zinc-blende gallium phosphide, (110) face, slab thickness = 9.6 Å
functional: r2SCAN
E_vac − E_CBM: 4.37 eV
expt.: electron affinity 3.45 eV (single crystal, (110) face, cleaved surface, approximate preliminary value, photoemission)